Computed values

crystal, space group, system, method, remark, result, observed
At₄MgSn, -, "neutral At-site vacancy (V_At) (next to 1 Mg and 2 Sn) in a sheet, supercell of 36 atoms", r2SCAN, -, theoretical max. energy gap near EF 0.791 eV; theoretical E_gap (HOMO-LUMO) 0.759 eV, -
GeMgP₂, "I4̄2d, No. 122", "Cl at the P position (Cl_P), 1 of 16 replaced", HSE06, -, theoretical max. energy gap near EF 1.107 eV; theoretical E_gap (HOMO-LUMO) 1.107 eV, "undoped GeMgP2 (sphalerite, F-43m): band gap = 2.0 eV"
Cl₃In, -, "Ti at the In position (Ti_In) in a sheet, 1 of 8 replaced", HSE06, doubtful, theoretical max. energy gap near EF 2.810 eV, -
Mg₅O₆Zn, "P3̄m1, No. 164", "neutral O-site vacancy (V_O) (site 1 of 3), supercell of 48 atoms", r2SCAN, -, theoretical max. energy gap near EF 1.672 eV; theoretical E_gap (HOMO-LUMO) 1.533 eV, -
La₂O₄Sr, "Cmcm, No. 63", "H at the O position (H_O) (next to 2 La and 2 Sr), 1 of 16 replaced", AM05, -, theoretical max. energy gap near EF 2.442 eV; theoretical E_gap (HOMO-LUMO) 0.000 eV, -
HLa₂LiO₃, "Immm, No. 71", "Zr at the La position (Zr_La), 10% Zr substitution", MS-B86bl, -, theoretical max. energy gap near EF 2.066 eV; theoretical E_gap (HOMO-LUMO) 0.000 eV, -
ordered MgSn₀.₅Si₀.₅P₂, "I4̄, No. 82", "Ga at the Sn position (Ga_Sn), 1 of 8 replaced", r2SCAN, -, theoretical max. energy gap near EF 1.940 eV; theoretical E_gap (HOMO-LUMO) 0.000 eV, -
Cl₆Na₂Pd, -, "neutral Na-site vacancy (V_Na) in a sheet, supercell of 36 atoms", HSEsol, -, theoretical max. energy gap near EF 2.563 eV; theoretical E_gap (HOMO-LUMO) 0.140 eV; total magnetic moment per cell 1 μ_B; maximum local spin moment 0.160 μ_B, -
Cd5Hg3Te8, P-4, "S substituting for Te (next to 2 Cd and 2 Hg), 12.5% S", HSEsol, -, theoretical max. energy gap near EF 0.896 eV; theoretical E_gap (HOMO-LUMO) 0.896 eV, -
HfS₂, "Fd3̄m, No. 227", "neutral O interstitial (Oᵢ), supercell of 24 atoms", WC, -, theoretical max. energy gap near EF 0.812 eV; theoretical E_gap (HOMO-LUMO) 0.812 eV, undoped HfS2 (P-3m1): band gap = 1.9 eV
Al₃In₃P₅Sb, "Pm, No. 6", "Cd at the In position (Cd_In) (next to 3 P and 1 Sb), 1 of 6 replaced", HSE06, doubtful, theoretical max. energy gap near EF 0.516 eV, -
In5Ga3Te3Se5, P1, "neutral Te vacancy (site 3 of 3), 32-atom cell", HSE06+D3(BJ), -, theoretical max. energy gap near EF 0.764 eV; theoretical E_gap (HOMO-LUMO) 0.764 eV, -
BaCaS₃Zn, "Cmcm, No. 63", "neutral Zn-site vacancy (V_Zn), supercell of 36 atoms", HSE06, -, theoretical max. energy gap near EF 2.014 eV; total magnetic moment per cell 2 μ_B; maximum local spin moment 0.363 μ_B, -
InGa2As3, Pmm2, "neutral Ga vacancy (site 2 of 3), 24-atom cell", HSE06, -, theoretical max. energy gap near EF 0.250 eV; theoretical E_gap (HOMO-LUMO) 0.000 eV, -
BGeNaO₄, "I4̄, No. 82", -, HSE06, -, theoretical max. energy gap near EF 6.548 eV; theoretical E_gap (HOMO-LUMO) 6.548 eV, -
O₇TaY₃, "Cmcm, No. 63", "La at the Y position (La_Y) (8-fold site), 1 of 12 replaced", PBEsol, -, theoretical max. energy gap near EF 3.573 eV; theoretical E_gap (HOMO-LUMO) 3.573 eV, -
GaSe, -, "neutral Ga-on-Se antisite defect (Ga_Se) in a sheet, supercell of 36 atoms", HSE06, -, theoretical max. energy gap near EF 0.979 eV; total magnetic moment per cell 1 μ_B; maximum local spin moment 0.179 μ_B, -
wurtzite SZn, "P6₃mc, No. 186", "Na at the Zn position (Na_Zn), 1 of 18 replaced", HSE06, -, theoretical max. energy gap near EF 3.323 eV; theoretical E_gap (HOMO-LUMO) 0.000 eV, "undoped SZn (2H, P63mc): band gap = 3.91 eV (2 K, gap at Gamma)"
O₆TaTiV, "P4₂nm, No. 102", "neutral Ti-on-vanadium antisite defect (Ti_V), supercell of 36 atoms", PBEsol, -, theoretical max. energy gap near EF 1.627 eV; theoretical E_gap (HOMO-LUMO) 0.000 eV, -
LaS₄Tl₂Y, "P2/m, No. 10", -, HSE06, -, theoretical max. energy gap near EF 2.251 eV; theoretical E_gap (HOMO-LUMO) 2.251 eV, -
HgNO3I, Pnma, "neutral Li interstitial, 48-atom cell", r2SCAN+rVV10, "doubtful: a missing or small moment may come from starting with too little spin, or none", theoretical max. energy gap near EF 2.157 eV; theoretical E_gap (HOMO-LUMO) 0.000 eV, -
Cd5ZnSe2Te4, P3m1, "neutral Se vacancy (site 1 of 2), 48-atom cell", optB86b-vdW, -, theoretical max. energy gap near EF 0.454 eV; theoretical E_gap (HOMO-LUMO) 0.454 eV, -
ordered InP₀.₁₂₅As₀.₃₇₅Sb₀.₅, "Pmm2, No. 25", "Cd at the In position (Cd_In) (site 5 of 8), 6.25% Cd substitution", HSE06, -, theoretical max. energy gap near EF 0.294 eV; theoretical E_gap (HOMO-LUMO) 0.000 eV, -
AsBi₃Se₃, "P2₁/m, No. 11", "Te at the Se position (Te_Se) (site 1 of 3), 1 of 12 replaced", HISS, "doubtful: the cells may differ in a second way, such as a distortion that only some of them made, so their differences needn't come from the stated change", theoretical max. energy gap near EF 0.938 eV; theoretical E_gap (HOMO-LUMO) 0.938 eV, -